First-principles data

Compound  Case  Functional  Remark  Minimum bond distance r_min(Pt–Pt) [Å]  Longest Pt-Pt bond distance [Å]  Pt–Si bond length to the adsorbate [Å]
clean (111) surface of platinum  surface Pt atom (bonded to 9 Pt, and to Si of the adsorbate; 0.2 Å above the adsorbate-free surface's top heavy atom) beside the adsorbed product of the step SiMe3(NMe2) → SiMe3* + NMe2*, adsorbed at an areal density of 0.94/nm²  r²SCAN+rVV10  the program warned about the relaxation's electronic state; the product may have lower forms  2.76  2.96  2.34